Computed values

Within B3LYP-D4/C-PCM, the first transition state in the aqueous cleavage of the Ga-O bond of Ga(OH)2(H2O)-OSn(OH)3 (a cluster model of an oxide of In, Ga, Zn or Sn, such as IGZO or ITO) by HF with H3O⁺ (3 further explicit waters, etchant at 1 mol/L, its parts already together, a path on which the metal first binds the new group; at this point: Ga-F forms and H transfer) is found to have a Ga-O distance (bond to the leaving group) of 1.890 Å, a magnitude of the imaginary frequency of 105 cm-1, a Ga-F distance (forming bond) of 2.727 Å and an angle between the forming bond and the bond to the leaving group of 66 degrees. TS2 for cleavage of the Ga–O bond of the Ga$_2$O$_3$ model cluster Ga(OH)$_2$(H$_2$O)-OGa(OH)$_2$(H$_2$O) by HBr in water (3 further explicit waters, etchant at 1 mol/L, its parts already together, a path on which the metal first binds the new group; at this point: Ga-O breaks) was studied in B3LYP-D4/C-PCM, where its Ga-O distance (bond to the leaving group) equals 2.693 Å and its magnitude of the imaginary frequency equals 83 cm-1. the intermediate state in Ga-O bond cleavage by H$_3$PO$_4$(aq) in Ga$_2$O$_3$ modeled as the cluster Ga(OH)F(H$_2$O)-OGa(OH)$_2$(H$_2$O) (3 further explicit waters, etchant at 1 mol/L, a path on which the metal first binds the new group; at this point: with the bond whole and a new group other than water on the metal) was studied in B3LYP-D4/C-PCM, where its Ga-O distance (bond to the leaving group) equals 1.969 Å. Within B3LYP-D4/C-PCM, the first transition state in the aqueous cleavage of the Ga-O bond of Ga(OH)2(H2O)-OGa(OH)2(H2O) (a cluster model of Ga2O3) by HO2⁻ (keeping its O-O bond) (3 further explicit waters, etchant at 1 mol/L, a path on which the metal first binds the new group; at this point: Ga-O forms) is found to have a Ga-O distance (bond to the leaving group) of 1.821 Å, a magnitude of the imaginary frequency of 31 cm-1, a Ga-O distance (forming bond) of 3.179 Å and an angle between the forming bond and the bond to the leaving group of 90 degrees. the intermediate in the aqueous cleavage of the Ga-O bond of Ga(OH)F(H2O)-OGa(OH)2(H2O) (a cluster model of Ga2O3) by F⁻ (3 further explicit waters, etchant at 1 mol/L, a path on which the metal first binds the new group; at this point: with the bond whole and a new group other than water on the metal) was studied in B3LYP-D4/C-PCM, where its Ga-O distance (bond to the leaving group) equals 1.918 Å.